{"formula": "OH-terminated SiO2(101) (α-cristobalite, single silanols, 4.9 OH nm⁻²)", "case": "etch step (*O)ZrF3 + HF(g) → *OH + ZrF4(g) (HF breaking the last Zr-O back bond; once the site has reacted with 2 HF; Zr in place of the reacting Si atom; the site also has a dative bond to *OH), in-plane cell area of 1.63 nm²", "xc": "rev-vdW-DF2//r2SCAN+rVV10", "remark": "not checked against measurements", "ΔE_ads prior to reaction (< 0 when bound) [eV]": -0.55, "ΣE(isolated products) − ΣE(isolated reactants) [eV]": 0.69, "reaction energy from separated reactants to separated products at the most favorable site found [eV]": 0.58, "relative energy of the adsorbed product state (separated reactants = 0) [eV]": -0.73, "desorption energy E_des of the volatile product [eV]": 1.42}